First-principles data

ferroelectric orthorhombic hafnium oxide, Y_{Hf}–Ti_{Hf} center, charge 0, spin 1/2, about C1 symmetry, nucleus: Hf with 7 O at 2.08 to 2.20 Å, 2.13 Å from the atom with the most spin by DD-PBE0 on HSE06 geometries (remark: hardly checked against measurements for such a metal; a lower, rearranged state exists; the electron may be partly the host's own; the isotropic part lacks core polarization) => ¹⁷⁷Hf Fermi contact hyperfine interaction -16.3 MHz, ¹⁷⁷Hf anisotropic hyperfine parameter b (A∥ = a + 2b) -0.49 MHz